First-principles data

r²SCAN-D4//ωB97X-D3(BJ) predicts that the gas-phase conversion of AlFI₂ to AlI₃ via protonolysis by HI with release of HF has an enthalpy change from reactants to products at 298 K of 38.0 kJ mol⁻¹. r²SCAN+rVV10 gives the etch step Cl2(g) → Cl (on a further Si) + Cl (on a further Si and its neighbour Si), with the surface's Si-Si parted (the first reaction of Cl2 near the C-Si dimer bond of (*Si)2(*SiCl)CCl; C in place of the reacting Si atom) on Si(100)(2×1) with two Cl atoms per dimer (one on each Si) (1.18 nm² cell) (remark: this method missed its lab check on barriers; a higher saddle may lie on the way; a lower path may exist; another bond may react more easily) an activation barrier relative to the adsorbed reactants of 0.49 eV, a saddle-point energy relative to the separated-reactant asymptote of 0.30 eV, an E_a,rev of 1.74 eV and an overall energy barrier (largest rise from any state to a later one) of 0.49 eV. r2SCAN predicts that a Zn atom (bonded to 4 O; 2.03 Å from the defect) at an O vacancy (charge +2; the missing O was bonded to 1 Ga and 3 Zn; nearest metals Zn at 2.0 Å, Zn at 2.5 Å, Zn at 2.8 Å, Zn at 2.8 Å and Ga at 3.0 Å) in In-Ga-Zn oxide (amorphous, 1:3:6 metal atomic ratio) (remark: not checked against measurements; a learned potential made the glass; includes a lasting rearrangement of the glass; without the cell's charged background, about 0.2 eV higher per unit of positive charge; with the core hole its sign may differ) has an initial-state zinc 1s core-electron binding energy minus its mean value in the film without defects of 0.67 eV and a defect-induced initial-state shift in the Zn 1s binding energy of the same atom of 0.57 eV. HSE06 gives a pair made of yttrium on the lanthanum site and interstitial oxygen (Y_La–Oᵢ) in hexagonal La₂O₃ (#164) (charge -1, spin 1/2, about Cs symmetry, nucleus: O with 4 La at 2.28 to 2.44 Å and 1 O at 2.51 Å, 2.51 Å from the atom with the most spin) (remark: this charge is never the stable one) an a_iso(¹⁷O) of -6.16 MHz, an electron–nuclear dipolar coupling constant T for ¹⁷O (A∥ = A_iso + 2T) of -4.29 MHz, a quadrupolar coupling constant χ of oxygen-17 of 1.09 MHz, a quadrupolar asymmetry parameter η_Q of 0.66, a net unpaired spin inside the atomic Voronoi polyhedron of 0.022 electrons and a PAW-sphere s spin population of the atom of 0.001 electrons. HSE06 predicts that a pair made of gallium on the zirconium site and silicon on the zirconium site (Ga_Zr–Si_Zr) in baddeleyite (ZrO₂) (in its lowest form at each charge) (remark: not checked against measurements) has a relaxation volume (charge state -1, electron reservoir at the VBM) of -2.6 Å3, a charge-state -1 relaxation volume, Fermi level pinned to the conduction band edge of -2.1 Å3, a strain derivative of the defect formation energy, dE_f/dε, for biaxial tension in the (001) plane, q = -1, E_F at the VBM of 230 meV/% and a formation energy change per unit tensile strain under [100] uniaxial stress, q = -1, E_F at the valence band maximum of 58 meV/%. r²SCAN+rVV10 gives the reaction Si-C + HCl → Si-Cl + H-C of one molecule with one Si-C bond in amorphous SiOCN with 11% H (modelled as Si40O40N18C10H14) (at one 2.03 Å bond picked for a low transition state, with the attacked Si bonded to 1 O, 1 N and 2 C, and the leaving C to 4 Si at angles of 99°, 115° and 116° to the bond) (remark: the glass is a bond-switching model) a calculated Γ-point band gap of the cell before the molecule is introduced of 4.34 eV, a calculated band gap E_g of the simulation cell (Γ point, pre-reactive complex) of 4.36 eV and a calculated E_g (supercell, Γ, product state) of 4.30 eV. rev-vdW-DF2 gives the band of the bend of CH bonded to two C and Co (the 2nd highest in wavenumber of 6 such; one mode per cell) at the reacting site after the step CoCp(CO)2 → Co(C5H5)(CO)* + CO* on adsorbate-free Ru(0001) (1.0 nm² cell) (remark: such values missed their lab check in r2SCAN+rVV10; the product may have lower forms) a ν̃_harm of 1237 cm⁻¹. r²SCAN with semicore states predicts that an O atom (bonded to 3 Ga at 1.82 to 1.89 Å) (the lower in coupling of 2 such) in amorphous oxide of In and Ga in the atomic ratio 1:5 (defect-free, quenched sample 8) (remark: such values missed their lab check; a learned potential made the glass) has a ¹⁷O quadrupolar coupling constant C_Q of 4.90 MHz. r²SCAN-D4/SMD//B3LYP-D4 with no outer waters gives the reaction [Fe(H₂O)₆]³⁺ + C₅H₇NO₄²⁻ ⇌ [Fe(C₅H₈NO₄)(OH)(H₂O)₃]⁺ + 2 H₂O in aqueous solution (ligand, in any protonation state: L-glutamate) (remark: the same calculation in ωB97M-V/SMD missed its lab check; the method's mean absolute error on like measurements is 10.1 log units) a log₁₀ K_bind (25 °C) of 35.9. B3LYP-D4/C-PCM gives Sn–N bond scission by HCl(aq) in the Sn(OH)₃-NHSn(OH)₃ cluster model of an oxidized Sn nitride surface (3 further explicit waters, etchant at 1 mol/L, its parts already together, a path on which the metal first binds the new group) (remark: this method missed its lab check; the metal has fewer neighbors than in many solids, so may react far more easily than its film; the metal may hold too few waters; ωB97M-V's barriers on metals are below measured ones; forms with a further bridge, which can be much lower, were left out) a Gibbs free energy increase at 25 °C between the two points that define the ωB97M-V barrier of 65.9 kJ mol⁻¹. RPBE//rev-vdW-DF2 gives SiH₃I* → SiH₃* + I* on the Si/Ti-terminated C54-TiSi₂(131) surface (lattice parameters a < b < c) (remark: not checked against measurements) a reaction energy for separately adsorbed reactants and products of -1.17 eV. rev-vdW-DF2//r²SCAN+rVV10 predicts that the reaction Al(CH3)2* → AlCH3* + CH3* (decomposition of an adsorbed fragment; the group's CH3 moves to a surface Al atom that is bonded to its site, and its Al atom bonds to a surface As atom that is two bonds from its site) at two bonded surface atoms (Al-CH3 and As-Al(CH3)2) on otherwise clean AlAs(110) surface (1.36 nm² cell) (remark: r2SCAN+rVV10 missed its lab check on barriers; the surface rearranged as it relaxed) has an activation energy (largest minimum-to-saddle rise) of 0.38 eV and an E_a,rev of 0.35 eV. PBEsol on HSE06 geometries gives a pair made of barium on the hafnium site and tungsten on the hafnium site (Ba_Hf–W_Hf) in monoclinic HfO₂ (charge +1, spin 1/2, about C1 symmetry, nucleus: O with 1 O at 2.03 Å and 4 Hf at 2.15 to 2.79 Å, with the most spin) (remark: a lower, rearranged state exists) an a_iso(¹⁷O) of -58.0 MHz, an electron–nuclear dipolar coupling constant T for ¹⁷O (A∥ = A_iso + 2T) of -78.1 MHz, a quadrupolar coupling constant χ of oxygen-17 of -6.17 MHz and a net unpaired spin inside the atomic Voronoi polyhedron of 0.487 electrons. r²SCAN on r²SCAN+rVV10 geometries gives a C atom (bonded to H and 2 C, and to Si of the surface) of intact adsorbed CoCp2 on bare Pnma-NiSi(010) (shortest cell edge along b) (coverage 0.89 per nm²) (remark: the thin slab distorts; the surface is metastable, as it has a lower form; partly dissociated, with a bond stretched by over 18%; a bond of the surface opens) a ground-state Bader charge of C of -0.55 e, a Bader charge of C with the core hole (hole charge included) of -1.37 e and a change in adsorbate Bader electron population from the ground state to the core-hole state (overestimates electron transfer) of 0.69. r²SCAN+rVV10 predicts that polar orthorhombic (Pca21) Hf0.5Zr0.5O2 with Y on 12.5% of the cation sites and compensating vacancies on 3.12% of the O sites ((001) film at 0% biaxial strain, one quasi-random Hf14Zr14Y4O62 cell, uniform polarization reversal with oxygen crossing the cation planes, through Pbcm) has a cell volume per cation at the saddle point of 33.79 Å3 and a calculated bandgap energy (at the transition state) of 3.67 eV. r²SCAN on HSE06 geometries predicts that a pair made of lanthanum on the aluminum site and zirconium on the aluminum site (La_Al–Zr_Al) in alpha-Al₂O₃ (#167) (charge 0, spin 1/2, about C3 symmetry, nucleus: Zr with 6 O at 2.08 to 2.13 Å, part of the defect and with the most spin) (remark: not checked against measurements) has a quadrupole interaction constant eQV_zz/h for zirconium-91 of 6.33 MHz. r²SCAN + T-matrix gives hafnium on the indium site (Hf_In) in rhombohedral ZnInGaO₄ (#160) (ordered model, charge +1) (remark: not checked against measurements; the defect's scattering is probably a little low; a charged defect's resonance can depend on the cell's size; the real, disordered material conducts heat much less well) a ν_res, lowest resonant scattering frequency of phonons, sharp or broad, from phase shifts of 1.4 THz. r²SCAN molecular dynamics gives the recoil ejection of Si(CH3)3 from the surface of low-cristobalite SiO₂(101) functionalized with 2.4 Me3SiO and 2.4 OH per square nanometre (kick along the outward normal to the group Si(CH3)3 as a whole, which has 1 Si-O bond to the surface and whose Si lies 2.25 Å below the highest atom, 1.63 nm² cell at 0 K, one trajectory after a recoil of 9.128 eV) a normal kinetic energy of Si(CH₃)₃ at 11.8 fs of 7.38 eV, a normal kinetic energy of Si(CH₃)₃ at 23.8 fs of 5.38 eV, a normal kinetic energy of Si(CH₃)₃ at 37.3 fs of 3.79 eV, a normal kinetic energy of Si(CH₃)₃ at 55.3 fs of 2.61 eV, a normal kinetic energy of Si(CH₃)₃ at 74.8 fs of 1.96 eV and a normal kinetic energy of Si(CH₃)₃ at 98.8 fs of 1.62 eV. r²SCAN+rVV10 gives the etch step (*N)2(*NH)Ge(NH2) + HCl(g) → (*N)2(*NH)GeCl + NH3(g) (HCl replacing NH2; Ge in place of the reacting Si atom) on (0001) face of beta-Si₃N₄ carrying 6.0 NH₂ and 6.0 NH groups per square nanometer (1.50 nm² cell) (remark: this method missed its lab check on barriers; a higher saddle may lie on the way; a proton is already shared or passed in the adsorbed state; the saddle covers only a later part of the step) an activation barrier relative to the adsorbed reactants of 1.28 eV and an overall activation energy (maximum energy rise from any state to any later state, desorption included) of 1.28 eV. PBEsol predicts that randomly distributed Si_Al substitutional defects in cubic IrAl (#221) (11.8 per 100 lattice sites, or 24% of the Al sites) (remark: a cell changed shape, which a film might not allow) has a Fermi-level DOS per atom of 0.23 states/(eV atom). harmonic transition-state theory on rev-vdW-DF2 predicts that the reaction Al(CH3CH(CH2)CH3)3* → Al(CH3CH(CH2)CH3)2* + CH3CH(CH2)CH3* on Al-terminated D023-ZrAl3(110) (remark: this method missed its lab check on barriers; no saddle, as the path falls straight to the products; a reactant or product has no intact minimum) has a lg(k_rev/s⁻¹) at 300 °C, site-normalised, unit coverages of 9.5. HSE06 on r²SCAN+rVV10 geometries gives hexagonal MoSe₂ (2H, P63/mmc) with 6.25% Cl occupancy of the Se site (2.0×10²¹ Cl atoms/cm³) (bulk layered crystal, periodic array of neutral dopants, at the undoped r2SCAN+rVV10 lattice, site symmetry 3m, no spin-orbit coupling) (remark: not checked against measurements; another form is close in energy, and other methods may prefer it; its carriers are neither clearly free nor bound; the conduction band edge is ill-defined) a doping-induced shift of the lowest sublevel of the split conduction band edge (majority spin) of -0.864 eV, a spectral weight of the lowest sublevel of the split conduction band edge (majority spin) of 12 %, an energy shift upon doping of the second-lowest majority-spin level of the split conduction band minimum of -0.209 eV, a majority-spin spectral weight of the second-lowest split conduction-band-edge level of 37 %, a majority-spin doping-induced shift of the third-lowest split conduction band edge level of -0.084 eV and a spectral weight of the third-lowest component of the split conduction band edge, spin majority of 23 %. r2SCAN gives an O atom (bonded to 3 In; 3.87 Å from the defect) at interstitial H (charge -1; as H on metal; nearest metals In at 1.8 Å, Zn at 1.9 Å, Ga at 2.7 Å, Zn at 2.8 Å and In at 3.6 Å) in amorphous In-Ga-Zn oxide (In:Ga:Zn = 2:1:2) (remark: such values missed their lab check; a learned potential made the glass; usually not the lowest form at this charge; includes a lasting rearrangement of the glass) a ¹⁷O quadrupolar coupling constant C_Q of 4.41 MHz and a η_Q of 0.56. RPBE on r²SCAN geometries gives K on Ru's site in Ru2Al3 (I4/mmm) (rich limits set by the pure elements or spontaneous vacancies, ignoring other compounds) (remark: not checked against measurements; may not be converged with the cell's size) a defect formation energy of dissolved K, Ru-rich chemical potentials, bulk K reference of 6.67 eV and a defect formation energy of dissolved K, Al-rich chemical potentials, bulk K reference of 4.99 eV.